First-principles data

dielectric-dependent range-separated hybrid r²SCAN gives an adatom of Y on free-standing monolayer 2H-MoTe2 (remark: such values missed their lab check) a (+2/+1) CTL above the VBM of 0.37 eV, a (+2/+1) CTL below the CBM of 1.54 eV, a vacuum-aligned ε(+2/+1) of -5.03 eV, a (+1/0) CTL above the VBM of 1.12 eV, a (+1/0) CTL below the CBM of 0.78 eV and a vacuum-aligned ε(+1/0) of -4.28 eV.
HSE06 hybrid DFT gives the Σ19 (331)[1-10] symmetric tilt grain boundary in diamond-cubic Si (remark: not checked against measurements) a W_sep of 3.15 J m-2.
PBE0-D3(BJ)//ωB97X-D3(BJ) gives the gas-phase reaction Mo(MeCp)(CO)(NO) + cyclo[NHSiH2NHSiH2] → MoH(cyclo[NSiH2NHSiH2])(MeCp)(CO)(NO) (second reactant: a molecular model of a silazane ring of two Si; surface modeled: silicon nitride) (remark: not checked against measurements; a structure keeps a stray imaginary mode) an enthalpy change from reactants to products at 298 K of -85.6 kJ mol⁻¹.
PBE0-D3(BJ)/SMD//B3LYP-D4 gives the aqueous cleavage of the Si-C bond of SiF3-CH3 (a cluster model of a low-k organosilicate) by HF2⁻ (6 further explicit waters, etchant at 1 mol/L, associative path) (remark: this method missed its lab check; the change with temperature is unreliable) a decadic logarithm of the Eyring–Polanyi rate per bond in s⁻¹ at 80 °C with etchant at 1 mol dm⁻³ of -5.6.
LAK on r²SCAN geometries gives an In atom (neighbours O at 2.10, 2.18, 2.18, 2.19, 2.27 and 2.42 Å; nearest metal In at 3.23 Å; 3.53 Å from the defect) at an O vacancy (charge +2; the missing O was bonded to 3 In and 1 Zn; nearest metals In at 2.1 Å, Zn at 2.5 Å, In at 2.6 Å, In at 2.6 Å and In at 3.5 Å) in non-crystalline In-Zn oxide of metal composition In:Zn = 1:1 (remark: such values missed their lab check, which had only other elements; a learned potential made the glass; includes a lasting rearrangement of the glass) a ¹¹⁵In quadrupole coupling C_Q (eQV_zz/h) of 217 MHz and an asymmetry parameter η of the electric field gradient tensor of 0.26.
GGA-PBEsol gives interstitial S in diamond-cubic Ge (Fd-3m) (in the lowest form on its migration path) (remark: the same calculation in r2SCAN missed its lab check) a P_min (q = 0), lowest principal value of the elastic dipole tensor P_ij (P > 0 for expansion) of 3.6 eV, an intermediate eigenvalue of the elastic dipole tensor in charge state 0 (positive for lattice expansion) of 5.2 eV and a highest principal component of the elastic dipole tensor, P_max (charge state 0, positive for expansion of the host) of 20.2 eV.
r2SCAN meta-GGA predicts that the jump of one host Si atom into a neighboring Si vacancy in TaSi2 (P6222) (2.62 Å jump with fractional vector 0.32, 0.63, 0) (remark: not checked against measurements) has a forward hop barrier of 0.68 eV.
rev-vdW-DF2 predicts that Mo((CH3)3CN)(N(CH3)2) adsorbed on Mo(321) (remark: a ligand is bound by another atom than usual) has a shortest bond between an Mo atom of the adsorbate and an Mo atom of the surface of 2.50 Å, a shortest N–Mo bond length between adsorbate and surface of 2.07 Å, a longest C–C bond in the adsorbed species of 1.54 Å, a Mo-C bond length of the adsorbed species of 2.66 Å, a largest C-N bond length inside the adsorbate of 1.48 Å and a Mo-N bond length of the adsorbed species of 2.23 Å.
PBE0-D3(BJ) on r²SCAN+rVV10 geometries gives one Ar atom in Si30B8O72 model of borosilicate glass with four B for every 15 Si (at one cell's bottleneck, in a ring of 7 Si, 3 B and 10 O atoms, centred 2.34 Å from the nearest atom of the undisturbed glass, closest contact Ar to B 2.71 Å) (remark: not checked against measurements; the glass is a bond-switching model) an E_TS − E_gas for permeation (TS: highest point of the easiest path through the glass, gas: free-gas reference state) of 0.53 eV and a diffusion activation energy E_D (maximum along the most favourable pathway through the glass, measured from the most stable site) of 0.80 eV.
LAK + Boltzmann transport with a constant mean free path gives Lu3Ni8Al (P63/mmc) (r2SCAN structure) (remark: the same calculation in r2SCAN missed its lab check) an ordinary R_H at 295 K (H ∥ a, low-field limit, negative if electron-like) of -1.74 ×10⁻¹⁰ m³/C, a low-field ordinary Hall coefficient R_H at 295 K for B ∥ c of 11.4 ×10⁻¹⁰ m³/C and a direction-averaged initial slope dρ_H/dB of the ordinary Hall resistivity at 295 K (negative if electron-like) of 2.64 ×10⁻¹⁰ m³/C.
B3LYP-D4/C-PCM gives the first transition state in the aqueous cleavage of the Si-O bond of Si(CH2NH2)(OH)2-OSiH3 (a cluster model of a low-k film or a silane's monolayer) by HF (3 further explicit waters, etchant at 1 mol/L, associative path; at this point: Si-F forms) a Si–O distance to the leaving group of 1.664 Å, an abs(ν_imag) of 150 cm^-1, a silicon–fluorine separation along the forming bond of 2.282 Å and an angle between the forming bond and the leaving-group bond of 178 deg.
GGA-PBEsol predicts that Mo_4 cluster on uncovered β-Si3N4(0001) (unreacted with the surface) (remark: the same calculation in r2SCAN+rVV10 missed its lab check; an atom lies within the surface; the surface is metastable, as it has a lower form; the flat form isn't level) has an energy of the heaped or upright form less the flat-lying form of -1.19 eV.
r2SCAN meta-GGA gives a Zn atom (with a share of the trapped electrons; neighbours O at 1.87 and 1.93 Å; nearest metal In at 2.57 Å; 2.35 Å from the defect) at an O vacancy (charge 0; the missing O was bonded to 1 In, 1 Ga and 2 Zn; nearest metals Zn at 2.1 Å, Ga at 2.2 Å, In at 2.3 Å, Zn at 2.4 Å and Zn at 3.0 Å) in low-density a-InGaZnO4 model with ρ = 4.75 g·cm⁻³ (remark: a learned potential made the glass) a s-electron gain inside the atomic sphere vs. the same atom with no defect of 0.09.
scalar-relativistic PBE0 predicts that an isolated neutral Mg–Sc atom pair (lowest electronic state found, classical scattering by the repulsive part of the potential, by centre-of-mass energy) (remark: not checked against measurements) has a σ_MT(E = 100 eV) of 3.17 Å², a σ_MT(E = 300 eV) of 1.63 Å², a σ_MT(E = 1000 eV) of 0.724 Å² and a σ_MT(E = 3000 eV) of 0.313 Å².
PBE0-D3(BJ) predicts that the gas-phase reaction IrCp(CO)(NCMe) → IrCp(NCMe) + CO (NCMe: acetonitrile) (remark: not checked against measurements) has a bond dissociation enthalpy at 298 K of 281.3 kJ mol⁻¹ and a ΔS(298 K, 1 bar) for the reaction of 171 J/(mol K).
RPBE predicts that regular Zr-O bond near the a-ZrO2/a-SiO2 interface (2.1 Å into the amorphous ZrO2 from interface 1, total charge 0, reaction: Zr-O + H2O → Zr-OH + H-O) (remark: one path at one site in one model; the bonds that change differ from those named; an end point may not be fully relaxed; may include a change elsewhere in the stack; more than one step, with one saddle converged; the path dips below its end; not checked against measurements) has a reverse activation energy of 0.48 eV.